{"formula": "NbMoGeAs3", "sg": "#8", "xc": "r2SCAN meta-GGA", "theoretical density [g/cm^3]": 7.65, "energy relative to competing phases [meV/atom]": 33, "cohesive energy (E_coh) [eV per atom]": 4.47, "DOS(EF) [per eV per atom]": 0.03}
{"formula": "Sn5P12S5", "sg": "#6", "xc": "r²SCAN+rVV10", "theoretical density [g/cm^3]": 3.74, "energy relative to competing phases [meV/atom]": 22, "cohesive energy (E_coh) [eV per atom]": 3.64}
{"formula": "Ti5Ge3", "sg": "#193", "xc": "r2SCAN meta-GGA", "theoretical density [g/cm^3]": 5.92, "energy relative to competing phases [meV/atom]": -44, "cohesive energy (E_coh) [eV per atom]": 5.13, "DOS(EF) [per eV per atom]": 0.55}
{"formula": "Bi2SbTe4", "sg": "#166", "xc": "r²SCAN+rVV10", "theoretical density [g/cm^3]": 7.38, "energy relative to competing phases [meV/atom]": 81, "cohesive energy (E_coh) [eV per atom]": 2.70, "DOS(EF) [per eV per atom]": 0.47}
{"formula": "silicon ditelluride (SiTe2)", "sg": "#14", "lab value": "SiTe2 (phase not stated): density 4.39 g/cm³", "xc": "r2SCAN meta-GGA", "theoretical density [g/cm^3]": 4.36, "energy relative to competing phases [meV/atom]": 5, "cohesive energy (E_coh) [eV per atom]": 3.17}
{"formula": "TiP", "sg": "P63/mmc", "lab value": "density 4.269 g/cm³ (X-ray)", "xc": "r2SCAN meta-GGA", "theoretical density [g/cm^3]": 4.23, "energy relative to competing phases [meV/atom]": -178, "cohesive energy (E_coh) [eV per atom]": 5.35, "DOS(EF) [per eV per atom]": 0.39}
{"formula": "NbV3O4(PO4)4", "sg": "#75", "xc": "r²SCAN+U", "theoretical density [g/cm^3]": 3.57, "energy relative to competing phases [meV/atom]": 7}
{"formula": "Rb2Li2HgCdS4", "sg": "P-4m2", "xc": "r2SCAN meta-GGA", "theoretical density [g/cm^3]": 4.25, "energy relative to competing phases [meV/atom]": 3, "cohesive energy (E_coh) [eV per atom]": 2.93}
{"formula": "Sn2As2S5", "sg": "P-3m1", "xc": "r2SCAN meta-GGA", "theoretical density [g/cm^3]": 4.48, "energy relative to competing phases [meV/atom]": 209, "cohesive energy (E_coh) [eV per atom]": 3.16}
{"formula": "Mg2Ni3Cd3", "sg": "#123", "xc": "DFT (PBEsol)", "theoretical density [g/cm^3]": 7.46, "energy relative to competing phases [meV/atom]": 87, "DOS(EF) [per eV per atom]": 0.49}
{"formula": "Mg2Be8Se9S", "sg": "#115", "xc": "r²SCAN+rVV10", "theoretical density [g/cm^3]": 3.91, "cohesive energy (E_coh) [eV per atom]": 4.14}
{"formula": "BaYbHf2O6", "sg": "Pmn21", "xc": "r2SCAN meta-GGA", "theoretical density [g/cm^3]": 9.25, "energy relative to competing phases [meV/atom]": 47, "cohesive energy (E_coh) [eV per atom]": 6.97}
{"formula": "trifluorosulfonium tetrafluoroborate ((SF3)(BF4))", "sg": "#186", "xc": "r²SCAN+D3", "theoretical density [g/cm^3]": 2.06, "energy relative to competing phases [meV/atom]": 15}
{"formula": "Ta5AlSb2", "sg": "#140", "xc": "r²SCAN+rVV10", "theoretical density [g/cm^3]": 13.58, "energy relative to competing phases [meV/atom]": 45, "cohesive energy (E_coh) [eV per atom]": 6.58, "DOS(EF) [per eV per atom]": 0.37}
{"formula": "Al2Ge", "sg": "P-3m1", "xc": "optB86b-vdW", "theoretical density [g/cm^3]": 4.06, "energy relative to competing phases [meV/atom]": 118, "DOS(EF) [per eV per atom]": 0.42}
{"formula": "CoBO3", "sg": "#167", "xc": "r2SCAN meta-GGA", "theoretical density [g/cm^3]": 5.01, "energy relative to competing phases [meV/atom]": 42, "cohesive energy (E_coh) [eV per atom]": 5.78}